Relaxed structures from a DFT study of these cases:
- C on Si's site with added H near the interface of nitrided SiO2 on 4H-SiC(11-20)
- C on Si's site near the interface of nitrided SiO2 on 4H-SiC(11-20)

They can include metastable forms and reference structures, such as a clean host or a free molecule. Learned potentials proposed many of the starting structures, and made any amorphous part.

A periodic cell (C69H5N12O60Si106, net moment 1 μB), relaxed in r2SCAN:
252
Lattice="10.6618 0 0 0 10.0772 0 0.2082 1.0451 27.3764" pbc="T T T"
Si 2.63 0.176 0.593
C 2.718 2.138 0.558
Si 0.943 2.889 0.633
Si 8.008 0.409 0.724
Si 9.945 5.393 0.676
Si 6.189 7.823 0.706
C 6.295 9.697 0.696
Si 6.26 2.863 0.778
Si 4.58 5.294 0.774
Si 0.931 7.848 0.768
N 0.999 9.612 0.845
N 7.846 2.16 0.904
N 6.205 4.615 0.894
N 0.87 4.652 0.851
N 4.615 7.047 0.904
N 10.003 7.144 0.893
C 0.035 2.138 2.13
C 8.927 4.678 2.12
C 7.197 7.182 2.148
C 3.611 9.669 2.125
Si 0.069 0.248 2.166
Si 5.368 0.273 2.195
C 5.341 2.157 2.241
Si 3.576 2.754 2.199
Si 8.905 2.787 2.172
C 3.576 4.652 2.218
Si 1.812 5.283 2.202
Si 7.157 5.295 2.194
C 1.867 7.164 2.22
Si 3.638 7.763 2.207
Si 8.973 7.809 2.175
C 8.955 9.711 2.153
Si 2.712 0.231 3.708
Si 8.062 0.26 3.729
C 2.687 2.13 3.725
C 8.057 2.164 3.747
Si 0.911 2.764 3.721
C 0.927 4.657 3.748
Si 9.814 5.295 3.724
C 9.822 7.196 3.746
Si 6.291 7.811 3.729
C 0.931 9.699 3.737
C 6.279 9.704 3.724
Si 6.264 2.78 3.76
C 6.278 4.673 3.757
Si 4.487 5.286 3.761
C 4.509 7.188 3.766
Si 0.95 7.806 3.754
Si 0.053 0.253 5.28
Si 5.386 0.254 5.268
C 0.043 2.147 5.275
C 5.374 2.15 5.287
Si 3.592 2.765 5.274
Si 8.932 2.776 5.287
C 3.597 4.655 5.291
C 8.932 4.666 5.274
Si 1.819 5.287 5.286
Si 7.157 5.298 5.289
C 1.833 7.184 5.29
C 7.167 7.192 5.273
Si 3.612 7.811 5.291
Si 8.942 7.814 5.282
C 3.606 9.7 5.263
C 8.937 9.703 5.271
Si 8.047 0.259 6.81
C 2.709 2.149 6.821
C 8.041 2.155 6.827
Si 0.933 2.772 6.818
Si 6.263 2.778 6.822
C 0.935 4.661 6.827
C 6.268 4.667 6.827
Si 4.489 5.293 6.828
Si 9.823 5.296 6.819
C 4.495 7.19 6.831
C 9.828 7.19 6.818
Si 0.943 7.812 6.825
Si 6.271 7.816 6.809
C 0.939 9.701 6.825
C 6.268 9.705 6.807
Si 2.714 10.332 6.813
C 7.16 7.195 8.343
C 8.935 9.705 8.346
Si 5.377 10.341 8.343
C 10.707 2.15 8.361
C 5.373 2.157 8.355
Si 3.597 2.777 8.366
Si 8.93 2.778 8.367
C 3.602 4.666 8.366
C 8.934 4.666 8.364
Si 1.825 5.293 8.364
Si 7.158 5.301 8.361
C 1.831 7.189 8.361
Si 3.605 7.817 8.369
Si 8.938 7.815 8.351
C 3.6 9.707 8.358
Si 10.712 10.332 8.368
C 2.707 2.154 9.916
C 8.036 2.162 9.91
Si 0.927 2.769 9.907
Si 6.258 2.788 9.892
C 0.938 4.658 9.904
C 6.271 4.675 9.9
Si 4.494 5.301 9.903
Si 9.823 5.292 9.908
C 4.495 7.199 9.914
C 9.836 7.185 9.883
Si 0.949 7.809 9.901
Si 6.274 7.825 9.877
C 0.94 9.699 9.919
C 6.265 9.715 9.872
Si 2.713 10.333 9.909
Si 8.045 10.344 9.878
C 10.698 2.141 11.444
C 5.374 2.182 11.429
C 3.624 4.681 11.448
Si 1.829 5.279 11.442
Si 7.155 5.314 11.436
C 1.822 7.185 11.445
C 7.174 7.209 11.393
Si 8.952 7.83 11.405
C 8.93 9.714 11.401
Si 5.378 10.355 11.401
Si 3.584 2.789 11.462
Si 8.917 2.77 11.466
C 8.931 4.671 11.468
Si 3.621 7.817 11.469
C 3.595 9.715 11.458
Si 10.707 10.319 11.468
C 6.269 9.727 12.925
C 8.01 2.14 13.037
C 2.654 2.159 13.048
Si 0.866 2.714 13.027
Si 6.255 2.807 12.989
C 0.925 4.645 12.989
C 6.306 4.712 13.038
Si 4.51 5.314 13.009
Si 9.84 5.325 13.004
C 4.575 7.197 13.04
C 9.815 7.25 13.022
Si 0.975 7.798 13.019
Si 6.348 7.848 12.952
Si 2.694 10.35 13.015
Si 8.042 10.302 12.957
C 0.945 9.675 13.076
C 8.807 7.97 13.914
N 7.533 7.264 14.178
N 8.963 9.416 14.203
N 10.525 1.943 14.318
N 5.231 2.161 14.264
N 3.519 4.633 14.309
N 2.02 7.099 14.27
Si 1.909 5.357 14.421
Si 5.346 10.471 14.365
Si 8.973 2.759 14.541
Si 3.645 2.883 14.469
Si 7.347 5.487 14.462
Si 3.596 7.833 14.504
C 3.646 9.702 14.49
Si 10.537 10.24 14.535
C 9.045 4.682 14.597
H 3.143 10.066 15.396
O 6.348 10.093 15.568
H 8.368 2.268 15.799
O 1.016 4.999 15.752
O 6.486 5.139 15.788
O 4.21 7.345 15.932
O 3.139 2.527 15.993
Si 10.092 5.334 16.037
O 0.348 9.859 16.074
O 10.027 6.955 16.185
H 9.196 7.407 16.361
O 4.18 4.676 17.111
Si 6.429 9.989 17.148
Si 5.755 5.081 17.212
Si 3.363 3.311 17.41
O 9.617 4.691 17.457
Si 4.647 7.609 17.465
O 7.798 9.266 17.562
O 5.163 9.129 17.659
Si 0.509 9.945 17.699
O 6.506 1.387 17.753
O 5.83 6.567 17.835
O 0.402 1.42 18.121
O 1.947 3.534 18.135
O 6.462 3.981 18.156
O 1.944 9.409 18.222
O 4.289 2.477 18.457
O 3.43 7.342 18.488
O 10.082 9.114 18.583
Si 5.895 2.553 18.66
Si 9.906 4.873 19.04
Si 8.524 9.223 19.008
Si 1.006 2.584 19.053
O 0.42 5.97 19.302
Si 2.713 8.513 19.336
O 10.419 3.448 19.611
O 7.887 7.94 19.755
O 8.618 5.394 19.893
O 8.256 10.525 19.938
O 3.875 9.354 20.079
O 6.358 2.332 20.178
O 1.915 2.017 20.26
O 1.74 7.891 20.471
Si 0.646 6.74 20.715
Si 8.419 6.781 20.739
Si 7.21 1.183 20.942
O 9.877 7.332 21.209
O 6.132 10.137 21.424
Si 4.552 9.754 21.487
Si 2.372 1.783 21.776
O 1.043 5.686 21.887
O 3.764 0.998 21.958
O 7.441 6.566 21.999
O 8.062 1.934 22.104
O 1.165 0.95 22.478
O 4.324 8.52 22.507
O 2.633 3.147 22.616
O 9.67 4.111 22.634
O 6.991 4.177 22.939
Si 8.327 3.251 23.024
Si 0.179 5.141 23.152
Si 6.837 5.757 23.284
O 5.307 6.272 23.569
Si 4.946 7.852 23.836
O 10.19 6.361 23.963
O 6.398 8.51 24.044
Si 1.022 10.823 24.076
Si 2.311 3.377 24.188
O 1.194 4.525 24.238
O 1.918 9.571 24.522
O 10.137 10.691 24.45
O 8.596 2.766 24.553
O 7.704 5.958 24.646
O 1.649 2.043 24.82
O 8.882 8.245 25.044
O 7.557 10.51 25.007
O 3.595 3.743 25.081
Si 9.103 6.647 25.103
O 4.016 8.216 25.126
Si 8.894 1.316 25.191
Si 7.428 8.921 25.191
Si 2.859 9.165 25.77
Si 4.038 3.999 26.612
O 9.537 6.12 26.573
O 6.896 8.397 26.618
O 3.395 10.489 26.612
O 9.162 1.317 26.777
O 5.591 3.483 26.824
H 0.406 3.624 26.775
O 4.106 5.627 26.84
O 1.893 8.367 26.797
H 5.965 11.09 27.181

A periodic cell (C69H5N12O60Si106, net moment 1 μB), relaxed in r2SCAN:
252
Lattice="10.6618 0 0 0 10.0772 0 0.2082 1.0451 27.3764" pbc="T T T"
Si 2.63 0.175 0.592
C 2.718 2.137 0.556
Si 0.943 2.888 0.632
Si 8.008 0.408 0.723
Si 9.945 5.392 0.674
Si 6.19 7.822 0.705
C 6.296 9.696 0.696
Si 6.261 2.861 0.776
N 0.871 4.651 0.85
Si 4.58 5.293 0.772
Si 0.931 7.847 0.767
N 1 9.611 0.845
N 7.847 2.159 0.904
N 6.205 4.614 0.893
N 4.616 7.045 0.904
N 10.004 7.143 0.893
C 0.036 2.137 2.129
C 8.928 4.677 2.119
C 7.198 7.181 2.147
C 3.612 9.668 2.125
Si 0.07 0.247 2.166
Si 5.369 0.272 2.194
C 5.342 2.156 2.24
Si 3.576 2.753 2.197
Si 8.906 2.787 2.171
C 3.576 4.651 2.216
Si 1.813 5.282 2.201
Si 7.158 5.294 2.193
C 1.867 7.163 2.22
Si 3.639 7.762 2.206
Si 8.974 7.808 2.175
C 8.956 9.71 2.153
Si 2.713 0.23 3.708
Si 8.063 0.259 3.729
C 2.688 2.129 3.724
C 8.058 2.163 3.747
Si 0.913 2.763 3.72
C 0.929 4.656 3.747
Si 9.816 5.294 3.723
C 9.824 7.195 3.745
Si 6.292 7.81 3.728
C 0.932 9.698 3.737
C 6.28 9.703 3.723
Si 6.265 2.778 3.759
C 6.279 4.672 3.756
Si 4.488 5.285 3.759
C 4.51 7.186 3.765
Si 0.951 7.805 3.753
Si 0.054 0.252 5.279
Si 5.387 0.253 5.267
C 0.045 2.146 5.275
C 5.376 2.148 5.286
Si 3.594 2.764 5.274
Si 8.933 2.775 5.286
C 3.599 4.654 5.29
C 8.934 4.665 5.273
Si 1.82 5.285 5.285
Si 7.158 5.297 5.288
C 1.834 7.183 5.29
C 7.168 7.191 5.272
Si 3.613 7.81 5.29
Si 8.943 7.813 5.281
C 3.607 9.699 5.262
C 8.939 9.702 5.271
C 2.711 2.148 6.821
C 8.043 2.153 6.827
Si 0.935 2.771 6.818
Si 6.265 2.777 6.822
C 0.937 4.66 6.826
C 6.27 4.666 6.827
Si 4.491 5.292 6.827
Si 9.825 5.295 6.818
C 4.496 7.189 6.831
C 9.829 7.189 6.819
Si 0.944 7.81 6.824
Si 6.273 7.815 6.808
C 0.941 9.699 6.824
C 6.27 9.704 6.807
Si 2.716 10.331 6.812
Si 8.048 10.335 6.809
C 7.162 7.193 8.342
C 8.937 9.703 8.345
Si 5.379 10.339 8.342
C 10.709 2.148 8.362
C 5.375 2.156 8.355
Si 3.6 2.776 8.366
Si 8.932 2.776 8.367
C 3.604 4.664 8.365
C 8.937 4.665 8.364
Si 1.827 5.292 8.363
Si 7.161 5.3 8.361
C 1.833 7.187 8.362
Si 3.607 7.815 8.368
Si 8.94 7.813 8.351
C 3.602 9.705 8.358
Si 10.714 10.331 8.367
C 2.709 2.152 9.917
C 8.039 2.16 9.91
Si 0.929 2.767 9.907
Si 6.261 2.787 9.892
C 0.94 4.656 9.902
C 6.274 4.673 9.901
Si 4.497 5.299 9.902
Si 9.826 5.291 9.908
C 4.497 7.197 9.914
C 9.838 7.184 9.884
Si 0.95 7.807 9.901
Si 6.276 7.824 9.876
C 0.942 9.696 9.92
C 6.266 9.713 9.871
Si 2.715 10.332 9.909
Si 8.047 10.342 9.877
C 10.701 2.139 11.446
C 5.377 2.181 11.429
C 3.629 4.679 11.446
Si 1.834 5.275 11.438
Si 7.159 5.312 11.439
C 1.826 7.181 11.447
C 7.174 7.207 11.392
Si 8.952 7.829 11.408
C 8.931 9.713 11.401
Si 5.381 10.354 11.401
Si 3.587 2.787 11.463
Si 8.919 2.768 11.467
C 8.935 4.669 11.469
Si 3.624 7.816 11.468
C 3.597 9.714 11.458
Si 10.708 10.317 11.467
C 6.27 9.725 12.923
C 8.013 2.138 13.037
Si 0.869 2.71 13.029
Si 6.26 2.808 12.99
C 0.929 4.642 12.984
C 6.314 4.713 13.043
Si 4.519 5.311 13.007
Si 9.842 5.322 13.005
C 4.571 7.194 13.042
C 9.816 7.249 13.027
Si 0.975 7.795 13.011
Si 6.349 7.846 12.953
Si 2.696 10.348 13.014
Si 8.043 10.3 12.956
C 2.657 2.157 13.051
C 0.946 9.672 13.076
C 8.804 7.97 13.923
N 7.533 7.264 14.173
N 8.963 9.417 14.201
N 10.527 1.937 14.325
N 5.234 2.158 14.263
N 3.529 4.629 14.304
N 2.001 7.1 14.294
Si 1.921 5.339 14.413
Si 5.349 10.468 14.364
Si 8.974 2.756 14.543
Si 3.652 2.88 14.473
Si 7.358 5.495 14.476
Si 3.595 7.832 14.507
C 3.646 9.7 14.489
Si 10.533 10.237 14.533
C 9.055 4.678 14.6
H 3.145 10.068 15.396
O 6.348 10.092 15.566
O 1.048 4.941 15.744
H 8.366 2.268 15.8
O 6.49 5.136 15.793
O 4.205 7.346 15.934
O 3.15 2.53 16
Si 10.124 5.305 16.034
H 10.753 7.457 15.977
O 0.353 9.805 16.07
O 9.996 6.915 16.221
O 4.184 4.686 17.109
Si 6.423 10.005 17.148
Si 5.76 5.091 17.218
Si 3.365 3.324 17.416
O 9.624 4.675 17.446
Si 4.648 7.617 17.465
O 7.792 9.308 17.575
O 6.477 1.413 17.734
O 5.155 9.141 17.654
Si 0.505 9.953 17.704
O 5.828 6.577 17.838
O 0.411 1.437 18.084
O 1.947 3.549 18.136
O 6.459 3.997 18.174
O 1.94 9.411 18.22
O 4.28 2.501 18.479
O 3.425 7.347 18.482
O 10.085 9.133 18.598
Si 5.889 2.567 18.667
Si 1.003 2.591 19.042
Si 9.901 4.874 19.031
Si 8.521 9.227 19.006
O 0.418 5.969 19.294
Si 2.711 8.515 19.336
O 10.414 3.447 19.604
O 7.883 7.944 19.752
O 8.614 5.394 19.883
O 8.261 10.525 19.951
O 3.873 9.353 20.079
O 6.361 2.331 20.18
O 1.901 2.008 20.251
O 1.736 7.889 20.467
Si 0.641 6.738 20.709
Si 8.414 6.781 20.73
Si 7.211 1.183 20.947
O 9.873 7.328 21.203
O 6.128 10.14 21.427
Si 4.55 9.757 21.486
Si 2.364 1.782 21.768
O 1.039 5.684 21.881
O 3.757 1 21.951
O 7.438 6.563 21.992
O 8.057 1.934 22.112
O 1.16 0.949 22.475
O 4.32 8.524 22.508
O 2.625 3.148 22.607
O 9.667 4.113 22.636
O 6.988 4.177 22.943
Si 8.324 3.252 23.028
Si 0.178 5.143 23.148
Si 6.836 5.759 23.28
O 5.307 6.275 23.567
Si 4.946 7.855 23.835
O 10.192 6.364 23.96
O 6.398 8.513 24.042
Si 1.02 10.824 24.073
Si 2.309 3.378 24.181
O 1.195 4.527 24.234
O 10.136 10.692 24.45
O 1.916 9.572 24.52
O 8.596 2.769 24.557
O 7.705 5.963 24.642
O 1.648 2.044 24.814
O 8.883 8.247 25.043
O 7.557 10.512 25.009
O 3.594 3.742 25.077
Si 9.104 6.649 25.1
O 4.016 8.217 25.126
Si 8.894 1.317 25.191
Si 7.428 8.922 25.19
Si 2.859 9.166 25.768
Si 4.037 3.998 26.608
O 9.538 6.121 26.57
O 6.897 8.396 26.616
O 3.395 10.49 26.611
O 9.164 1.316 26.778
O 5.591 3.481 26.823
H 0.406 3.623 26.775
O 4.106 5.626 26.838
O 1.893 8.367 26.796
H 5.966 11.089 27.181

A periodic cell (C69H5N12O60Si106, charge +1), relaxed in r2SCAN:
252
Lattice="10.6618 0 0 0 10.0772 0 0.2082 1.0451 27.3764" pbc="T T T"
Si 2.629 0.177 0.59
C 2.718 2.138 0.557
Si 0.944 2.889 0.629
Si 8.008 0.408 0.721
Si 9.945 5.394 0.675
Si 6.188 7.824 0.703
C 6.295 9.697 0.696
Si 6.261 2.863 0.774
Si 4.58 5.294 0.77
Si 0.931 7.849 0.766
N 0.999 9.612 0.847
N 7.847 2.159 0.907
N 6.205 4.615 0.895
N 0.87 4.652 0.852
N 4.615 7.046 0.907
N 10.004 7.144 0.898
C 0.036 2.137 2.131
C 8.928 4.678 2.123
C 7.197 7.182 2.149
C 3.611 9.669 2.126
Si 0.069 0.248 2.163
Si 5.368 0.273 2.192
C 5.341 2.156 2.241
Si 3.576 2.754 2.194
Si 8.906 2.787 2.169
C 3.576 4.651 2.217
Si 1.813 5.283 2.199
Si 7.158 5.295 2.191
C 1.867 7.163 2.222
Si 3.637 7.763 2.204
Si 8.972 7.809 2.175
C 8.955 9.71 2.154
Si 2.712 0.23 3.704
Si 8.062 0.26 3.726
C 2.688 2.129 3.725
C 8.058 2.162 3.749
Si 0.913 2.763 3.716
C 0.928 4.656 3.749
Si 9.815 5.294 3.722
Si 6.291 7.81 3.725
C 0.932 9.698 3.739
C 6.279 9.702 3.725
Si 6.265 2.779 3.756
C 6.278 4.672 3.758
Si 4.487 5.285 3.756
C 4.51 7.186 3.767
C 9.823 7.195 3.751
Si 0.95 7.805 3.751
Si 0.053 0.252 5.275
Si 5.386 0.253 5.263
C 0.044 2.146 5.277
C 5.375 2.148 5.288
Si 3.593 2.764 5.269
Si 8.933 2.775 5.283
C 3.598 4.654 5.292
C 8.933 4.664 5.277
Si 1.82 5.285 5.282
Si 7.158 5.296 5.284
C 1.833 7.183 5.293
C 7.167 7.19 5.275
Si 3.612 7.809 5.287
Si 8.941 7.813 5.281
C 3.606 9.698 5.264
C 8.938 9.701 5.275
C 2.71 2.147 6.822
C 8.042 2.152 6.83
Si 0.934 2.77 6.812
Si 6.264 2.776 6.818
C 0.936 4.659 6.829
C 6.269 4.665 6.829
Si 4.49 5.29 6.823
Si 9.825 5.293 6.816
C 4.495 7.187 6.834
C 9.829 7.187 6.829
Si 0.944 7.81 6.821
Si 6.271 7.815 6.804
C 0.94 9.698 6.827
C 6.269 9.703 6.809
Si 2.715 10.331 6.807
Si 8.046 10.335 6.805
C 7.162 7.192 8.347
Si 8.936 7.814 8.349
Si 5.377 10.339 8.335
C 10.708 2.147 8.363
C 5.374 2.155 8.357
Si 3.598 2.774 8.361
Si 8.932 2.775 8.363
C 3.602 4.663 8.368
C 8.936 4.664 8.369
Si 1.826 5.289 8.359
Si 7.159 5.297 8.355
C 1.831 7.185 8.365
Si 3.604 7.815 8.363
C 3.6 9.704 8.36
C 8.936 9.702 8.352
Si 10.714 10.331 8.361
C 2.708 2.151 9.919
C 8.037 2.159 9.914
Si 0.93 2.765 9.9
Si 6.257 2.785 9.887
C 0.94 4.654 9.908
C 6.271 4.672 9.901
Si 4.492 5.296 9.898
Si 9.827 5.279 9.907
C 4.493 7.195 9.917
C 9.843 7.177 9.905
Si 0.959 7.807 9.899
Si 6.266 7.823 9.865
C 0.94 9.694 9.921
C 6.265 9.711 9.874
Si 2.714 10.332 9.903
Si 8.042 10.345 9.87
C 10.699 2.135 11.445
C 5.375 2.18 11.43
Si 1.833 5.272 11.44
Si 7.153 5.301 11.428
C 1.826 7.179 11.45
C 7.166 7.204 11.398
Si 8.928 7.834 11.373
C 8.927 9.709 11.414
Si 5.371 10.357 11.39
Si 3.584 2.786 11.46
Si 8.919 2.758 11.464
C 3.627 4.679 11.451
C 8.929 4.664 11.473
Si 3.624 7.815 11.466
C 3.595 9.712 11.458
Si 10.714 10.316 11.46
Si 6.322 7.864 12.933
C 6.256 9.728 12.923
Si 8.015 10.301 12.946
C 8.011 2.122 13.047
Si 0.872 2.705 13.022
Si 6.251 2.795 12.99
C 0.927 4.638 12.993
C 6.31 4.703 13.035
Si 4.508 5.306 13.012
Si 9.839 5.285 13.007
Si 1.004 7.798 13.02
Si 2.706 10.349 13.012
C 2.657 2.155 13.05
C 4.578 7.19 13.054
C 9.83 7.229 13.09
C 0.955 9.667 13.068
C 8.833 7.939 13.92
N 7.599 7.283 14.124
N 8.966 9.327 14.17
N 10.525 1.918 14.31
N 5.233 2.157 14.271
N 3.519 4.628 14.311
N 2.022 7.094 14.275
Si 1.911 5.349 14.427
Si 7.361 5.454 14.44
Si 5.344 10.469 14.378
Si 3.645 2.878 14.478
Si 3.598 7.831 14.52
C 3.644 9.7 14.495
Si 10.572 10.227 14.521
Si 8.977 2.733 14.551
C 9.048 4.651 14.601
H 3.141 10.067 15.4
O 6.365 10.071 15.558
O 1.004 5.003 15.75
H 8.378 2.239 15.81
O 6.493 5.241 15.777
O 4.209 7.343 15.942
O 3.141 2.525 15.997
Si 10.082 5.33 16.046
O 9.937 6.957 16.092
O 0.31 9.842 16.066
H 9.334 7.382 16.709
O 4.19 4.681 17.086
Si 6.425 9.99 17.148
Si 5.758 5.105 17.205
Si 3.371 3.319 17.415
O 9.601 4.736 17.472
Si 4.634 7.618 17.482
O 5.147 9.143 17.647
O 7.787 9.264 17.57
O 6.502 1.398 17.721
Si 0.499 9.951 17.701
O 5.817 6.578 17.857
O 0.395 1.429 18.102
O 1.95 3.537 18.127
O 6.485 3.986 18.103
O 1.934 9.413 18.209
O 4.306 2.5 18.46
O 3.41 7.352 18.49
Si 5.915 2.568 18.643
O 10.068 9.102 18.56
Si 1.006 2.587 19.048
Si 8.515 9.227 19.02
Si 9.902 4.886 19.064
O 0.412 5.987 19.31
Si 2.701 8.528 19.342
O 10.417 3.451 19.598
O 7.882 7.939 19.755
O 8.613 5.4 19.912
O 8.267 10.536 19.937
O 3.869 9.368 20.071
O 6.394 2.356 20.153
O 1.909 2.013 20.25
O 1.724 7.915 20.473
Si 0.639 6.758 20.73
Si 8.412 6.79 20.758
Si 7.218 1.2 20.941
O 9.869 7.352 21.214
O 6.129 10.158 21.399
Si 4.551 9.768 21.482
Si 2.366 1.788 21.774
O 3.764 1.012 21.948
O 1.036 5.699 21.891
O 7.432 6.579 22.011
O 8.063 1.944 22.105
O 1.163 0.949 22.471
O 4.329 8.532 22.497
O 2.62 3.156 22.607
O 9.673 4.115 22.636
O 6.991 4.185 22.94
Si 8.327 3.26 23.031
Si 0.178 5.148 23.16
Si 6.828 5.762 23.294
O 5.299 6.28 23.57
Si 4.944 7.862 23.832
O 10.182 6.365 23.965
O 6.397 8.518 24.039
Si 1.015 10.826 24.071
Si 2.308 3.382 24.184
O 1.198 4.536 24.242
O 10.13 10.697 24.442
O 1.909 9.575 24.521
O 8.593 2.773 24.558
O 7.696 5.964 24.655
O 1.643 2.048 24.811
O 8.879 8.251 25.047
O 7.553 10.517 25.012
O 3.596 3.74 25.077
Si 9.097 6.652 25.107
O 4.012 8.224 25.119
Si 8.891 1.32 25.19
Si 7.424 8.927 25.189
Si 2.855 9.169 25.765
Si 4.039 3.998 26.607
O 9.534 6.122 26.576
O 6.891 8.397 26.615
O 3.392 10.492 26.61
O 9.165 1.317 26.778
O 5.592 3.481 26.824
H 0.404 3.623 26.775
O 4.106 5.626 26.839
O 1.894 8.368 26.798
H 5.966 11.09 27.181
